Simulation summary

GaZn2Ir4Mg in P4/mmm, #123 by DFT (r2SCAN) => ab-plane electron-phonon resistivity at 300 K 4.729 uOhm cm, phonon-limited resistivity along the c axis at 300 K 5.092 uOhm cm, EPC constant λ 0.206, electronic mean free path at T = 300 K 19.10 nm
AlTaZrC in P6_3mc, #186, fixed TiTaAlC cell by DFT (r2SCAN) => ab-plane electron-phonon resistivity at 300 K 12.53 uOhm cm, phonon-limited resistivity along the c axis at 300 K 15.73 uOhm cm, EPC constant λ 0.232, electronic mean free path at T = 300 K 13.40 nm
CaMgAg in I4mm by DFT (r2SCAN) => ab-plane electron-phonon resistivity at 300 K 13.44 uOhm cm, phonon-limited resistivity along the c axis at 300 K 17.21 uOhm cm, EPC constant λ 0.307, electronic mean free path at T = 300 K 11.60 nm
Cu3Se2 in R32, #155, fixed Pd3Se2 cell by DFT (PBEsol) (remark: doubtful) => ab-plane electron-phonon resistivity at 300 K 204.8 uOhm cm, phonon-limited resistivity along the c axis at 300 K 223.7 uOhm cm, EPC constant λ 1.319, electronic mean free path at T = 300 K 1.010 nm
Mo3NbTa in I4mm, #107 by DFT (r2SCAN) => ab-plane electron-phonon resistivity at 300 K 5.415 uOhm cm, phonon-limited resistivity along the c axis at 300 K 7.241 uOhm cm, EPC constant λ 0.312, electronic mean free path at T = 300 K 15.45 nm
ZrTiMoN3 in P312 by DFT (r2SCAN) => ab-plane electron-phonon resistivity at 300 K 62.78 uOhm cm, phonon-limited resistivity along the c axis at 300 K 75.57 uOhm cm, EPC constant λ 0.534, electronic mean free path at T = 300 K 2.896 nm
LaCuO3 in R-3c, -1.2% uniaxial strain along [0001] by DFT (r2SCAN) => ab-plane electron-phonon resistivity at 300 K 28.25 uOhm cm, phonon-limited resistivity along the c axis at 300 K 26.96 uOhm cm, EPC constant λ 0.398, electronic mean free path at T = 300 K 6.492 nm
ZnZr2Mg2 in I4/mmm, #139 by DFT (r2SCAN) => ab-plane electron-phonon resistivity at 300 K 33.45 uOhm cm, phonon-limited resistivity along the c axis at 300 K 134.7 uOhm cm, EPC constant λ 0.562, electronic mean free path at T = 300 K 4.537 nm
Ru4VSc3 in P4/mmm, #123 by DFT (r2SCAN) => ab-plane electron-phonon resistivity at 300 K 5.843 uOhm cm, phonon-limited resistivity along the c axis at 300 K 11.11 uOhm cm, EPC constant λ 0.192, electronic mean free path at T = 300 K 18.69 nm
hexagonal MoP by DFT (PBEsol) => ab-plane electron-phonon resistivity at 300 K 11.42 uOhm cm, phonon-limited resistivity along the c axis at 300 K 8.339 uOhm cm, EPC constant λ 0.268, electronic mean free path at T = 300 K 11.23 nm
ScLaS2 in R3m, #160, fixed LaYS2 cell by DFT (r2SCAN) (remark: doubtful) => ab-plane electron-phonon resistivity at 300 K 43.26 uOhm cm, phonon-limited resistivity along the c axis at 300 K 97.62 uOhm cm, EPC constant λ 0.180, electronic mean free path at T = 300 K 8.961 nm
W2RuAl3 in P63/mmc by DFT (r2SCAN) => ab-plane electron-phonon resistivity at 300 K 44.65 uOhm cm, phonon-limited resistivity along the c axis at 300 K 25.12 uOhm cm, EPC constant λ 0.305, electronic mean free path at T = 300 K 5.671 nm